DFT results

Formula, Case, Functional, Remark, Segregation energy at the preferred site with respect to the substitutional position in bulk Cu (negative = exothermic) [eV]
S impurity in the (111) Σ7 twist grain boundary of FCC Cu, A = 1.16 nm² per solute, RPBE, the same calculation in r2SCAN missed its lab check, -0.44